Compound & Space group & Functional & Remark & ΔE$_{mix}$ vs. I4/mmm Cs$_{2}$SeF$_{2}$Cl$_{4}$ and I4/mmm Cs$_{2}$SeF$_{2}$Br$_{4}$ [meV atom⁻¹] \\
\hline
Cs$_{2}$SeF$_{2}$Br$_{3}$Cl & Fmm2 & DFT-LDA & doubtful: the cell and its end members may not have kept one structure & 2.603 \\
Cs$_{2}$SeF$_{2}$Br$_{2}$Cl$_{2}$ & Fmmm & r²SCAN+D3(BJ)-ATM & doubtful: the cell and its end members may not have kept one structure & -0.839 \\